DFT results

Q: What does DFT-PBEsol give for a (001)-oriented Cr3S4-type tricobalt tetraselenide surface (5.3 Å film)?
A: The mean NN distance is 2.183 angstrom, the z<sub>max</sub> − z<sub>min</sub> of the slab's atomic positions is 4.436 angstrom and the smallest interatomic separation is 2.143 angstrom.

Q: What does DFT-PBEsol give for a (11-20)-oriented delafossite CuYO<sub>2</sub> surface (R-3m) (5.3 Å film)?
A: The mean NN distance is 1.891 angstrom, the z<sub>max</sub> − z<sub>min</sub> of the slab's atomic positions is 3.277 angstrom and the smallest interatomic separation is 1.792 angstrom.

Q: What does PBE+D3(BJ) give for a two-dimensional crystal of WMoSe<sub>4</sub> (C2/m) (1 layer)?
A: The mean NN distance is 2.532 angstrom, the thickness excluding van der Waals radii is 3.361 angstrom, the a-axis lattice constant is 3.283 angstrom and the lattice parameter b is 5.686 angstrom.

Task: estimate the DFT-PBE result for the (100) surface of ZrSnTe (P4/nmm) (8.2 Å film).
Answer: mean NN distance 2.942 angstrom, z<sub>max</sub> − z<sub>min</sub> of the slab's atomic positions 6.540 angstrom and smallest interatomic separation 2.877 angstrom

Task: estimate the DFT (LDA) result for the (11-20) surface of MnFeCo (P3m1) (3.6 Å film) (remark: doubtful).
Answer: mean NN distance 2.196 angstrom, z<sub>max</sub> − z<sub>min</sub> of the slab's atomic positions 2.188 angstrom and smallest interatomic separation 2.116 angstrom

Task: estimate the DFT-r2SCAN result for a (110)-oriented VCoSi surface (F-43m) (9.5 Å film).
Answer: mean NN distance 2.267 angstrom, z<sub>max</sub> − z<sub>min</sub> of the slab's atomic positions 7.537 angstrom and smallest interatomic separation 2.232 angstrom

Q: What does DFT-PBEsol give for the (110) surface of WGeSi (I4mm) (18.4 Å film)?
A: The mean NN distance is 2.578 angstrom, the z<sub>max</sub> − z<sub>min</sub> of the slab's atomic positions is 16.47 angstrom and the smallest interatomic separation is 2.481 angstrom.

Task: estimate the DFT-PBEsol result for a film, in (001) orientation, of tantalum monocarbide (about 9 Å thick, with Ti for the outermost Ta).
Answer: mean NN distance 2.119 angstrom, thickness excluding van der Waals radii 6.584 angstrom and first-neighbor distance from a substitutional site to the film's host atoms 2.056 angstrom

Task: estimate the DFT (LDA) result for a (11-20)-oriented AuGaTe<sub>2</sub> surface (P3m1) (8.8 Å film).
Answer: mean NN distance 2.611 angstrom, z<sub>max</sub> − z<sub>min</sub> of the slab's atomic positions 7.824 angstrom and smallest interatomic separation 2.538 angstrom

Task: estimate the DFT-PBE result for a (11-20)-oriented Ga<sub>2</sub>Al<sub>3</sub>As<sub>5</sub> surface (R3m) (6.1 Å film).
Answer: mean NN distance 2.470 angstrom, z<sub>max</sub> − z<sub>min</sub> of the slab's atomic positions 4.558 angstrom and smallest interatomic separation 2.447 angstrom

Task: estimate the DFT-PBEsol result for a (010)-oriented MgCdZn<sub>2</sub>O<sub>4</sub> surface (Amm2) (11.8 Å film).
Answer: mean NN distance 1.941 angstrom, z<sub>max</sub> − z<sub>min</sub> of the slab's atomic positions 10.70 angstrom and smallest interatomic separation 1.879 angstrom

Q: What does DFT-PBEsol give for a (001)-oriented pyrite-type osmium diselenide surface (8.9 Å film)?
A: The mean NN distance is 2.397 angstrom, the z<sub>max</sub> − z<sub>min</sub> of the slab's atomic positions is 7.376 angstrom and the smallest interatomic separation is 2.341 angstrom.

Q: What does DFT-PBEsol give for a (001)-oriented monoclinic wolframite scandium niobate surface (5.1 Å film)?
A: The mean NN distance is 1.886 angstrom, the z<sub>max</sub> − z<sub>min</sub> of the slab's atomic positions is 4.185 angstrom and the smallest interatomic separation is 1.807 angstrom.

Q: What does PBE+D3(BJ) give for a two-dimensional crystal of MoAsI (R3m) (1 layer)?
A: The mean NN distance is 2.648 angstrom, the thickness excluding van der Waals radii is 3.618 angstrom and the a-axis lattice constant is 3.398 angstrom.

Task: estimate the DFT-PBEsol result for a (010)-oriented BaSrCuO<sub>3</sub> surface (Imm2) (4.0 Å film).
Answer: mean NN distance 2.089 angstrom, z<sub>max</sub> − z<sub>min</sub> of the slab's atomic positions 2.890 angstrom and smallest interatomic separation 1.860 angstrom

Q: What does DFT-PBEsol give for a (010)-oriented MnP-type platinum silicide surface (10.8 Å film)?
A: The mean NN distance is 2.382 angstrom, the z<sub>max</sub> − z<sub>min</sub> of the slab's atomic positions is 8.987 angstrom and the smallest interatomic separation is 2.331 angstrom.